According to r2SCAN meta-GGA, the N_2O≡Si• dangling bond with added S, near the Si4O5N2/Si(001) interface (1.9 angstroms inside the Si4O5N2 (amorphous) from interface 1) (remark: one site in one model; the site was built around H, so may be tight; a lower structure may be missing; not checked against measurements) has a binding energy (positive if bound) relative to a free S atom (charge 0 before and after) of 3.58 eV, a binding energy (positive if bound) relative to a free S atom (charge -1 before and after) of 4.79 eV, a binding energy (positive if bound) relative to a free S atom (Fermi level at the VBM of Si) of 2.89 eV, a binding energy (positive if bound) relative to a free S atom (Fermi level at mid-gap of Si) of 3.50 eV and a binding energy (positive if bound) relative to a free S atom (Fermi level at the CBM of Si) of 4.18 eV.